First-principles data

DFT-HSE06 gives As3CsO12Zr2 (space group R-3c, No. 167) an E_form of -2.20 eV atom⁻¹. r2SCAN, from the optical spectrum predicts that μ-Fe6Ta7 has a free-carrier plasma frequency ω_p of 2.35 eV. DFT-r2SCAN predicts that PdTi2W (space group P4/mmm, No. 123) has an E_form of -0.35 eV atom⁻¹. DFT-r2SCAN gives LaO6RhSb (space group P312, No. 149) a density of 6.14 g/cm^3, a formation energy ΔE_cp relative to the most competing phases of 41 meV atom⁻¹ and a cohesive energy of 5.22 eV atom⁻¹. Boltzmann equation in PET-OMat, on a structure that the potential relaxed and DFT didn't gives Mn7O24P6 (space group P-1, No. 2) (temperature: 300) (remark: without scattering by spins) a lattice contribution to the thermal conductivity along b at 300 K (Boltzmann transport, ML interatomic potential) of 0.99 W/(m K) and a MLIP-based BTE lattice thermal conductivity along c at 300 K of 0.93 W/(m K). linear response in r2SCAN predicts that trinickel silicide (space group Pm-3m, No. 221) has a r2SCAN electron-phonon coupling constant λ including any spin-orbit correction of 0.13. DFT-r2SCAN gives Bi12O16(AsO4) (space group I23) an E_form of -1.30 eV atom⁻¹. perturbation theory (r2SCAN) gives indium(III) selenide (space group Cc, No. 9) an ε_inf specified in the AMSET settings of 7.0. r2SCAN+rVV10 predicts that M'-YTaO4 (space group P2/c) has a density of 7.61 g/cm^3, a formation energy ΔE_cp relative to the most competing phases of -72 meV atom⁻¹ and a cohesive energy of 7.63 eV atom⁻¹. When YTaO4 (M' monoclinic, P2/c) is measured, the density is 7.55 g/cm³ (lightly doped phosphor). r2SCAN, on the structure from HSEsol gives ScInTe3 (space group Cmc21) an ion-clamped dielectric constant from the r2SCAN meta-GGA of 9.50. DFT-r2SCAN predicts that Ag3Au4 (space group Immm, No. 71) has a shear modulus μ of 29 GPa and a tensile modulus of 80 GPa. DFT-r2SCAN predicts that Hf2CSb (space group P63/mmc) has a K_0 of 153 GPa. r2SCAN+U predicts that CrF5Zn (space group C2/c, No. 15) has an ω_max(Γ) without LO-TO splitting of 644 cm^-1, a fraction of the total IR intensity in the strongest line of 30 %, an integrated molar absorption coefficient of the strongest IR line of 675 km/mol per formula unit, a volume-normalized sum of all IR mode intensities of 26.50 km/mol per Å³ and a frequency of the most intense IR-active mode of 585 cm^-1. r2SCAN+U predicts that Ba4Cu2O7 (space group C2/m, No. 12) has a shear modulus μ of 14 GPa and a tensile modulus of 40 GPa. r2SCAN+rVV10 gives CuInS4Sn (space group Imma, No. 74) a shear modulus μ of 36 GPa and a tensile modulus of 94 GPa. strained cells' levels (r2SCAN, without spin-orbit coupling) gives ClO4RbSZn (space group P2_1/c, No. 14) a deformation potential constant E_1 for electrons of 1.7 eV. DFT-r2SCAN gives a C2NbV2(01-18) slab (space group R-3m, No. 166) a vacuum work function of 3.77 eV. DFT-r2SCAN gives Cu2Ga2S3Se (space group C2, No. 5) a K_0 of 81 GPa. Meep, on r2SCAN gives Ge6MgMn6 (space group Cmmm, No. 65) (gap: HSE06, wavelength: 365, period: 100, width: 30, height: 150) an ER of the wire-grid polarizer (WGP) at 365 nm of 32.6 dB and an optical transmission through the wire-grid polarizer (WGP) at 365 nm of 65 %. DFT-HSE06 predicts that AuLaO2 (space group R-3m, No. 166) has an E_form of -2.26 eV atom⁻¹. DFT-PBEsol predicts that CuMg3Sc4 (space group P4/mmm, No. 123) has an Allen–Dynes logarithmic average frequency of 10.0 meV, a London penetration depth λ_L in the clean limit of 67 nm, a clean-limit coherence length of 1706 nm and a λ_ep⟨(ħω)²⟩ of 108 meV². HSE06, of the electrons alone, at long wavelengths predicts that SmTiO3Cl (space group C2/m) has a birefringence δ of 0.089 and a real part of the refractive index of 2.001. DFT-HSE06 predicts that Ruddlesden-Popper F7K3Mn2 has a largest atom-resolved magnetic moment of 4.23 μ_B, a saturation magnetic polarisation J_s of 0.00 T and a min(E_non-FM) − E_FM of -29 meV per magnetic atom. DFT-HSE06 predicts that GaHo3O6 (space group Cmc2_1, No. 36) (remark: 4f levels left out) has a calculated band gap of 5.33 eV.